compound	symmetry	case	theory	DOS within ~0.2 eV of E_F [states/eV per atom]
Ta₂W₃ (0001)	R3̄m, rhombohedral	13.9-Å-thick slab	DFT-PBEsol	0.816
HfIrAl2	Cmcm	(010) surface, 9.6 Å film	r2SCAN+SOC	0.458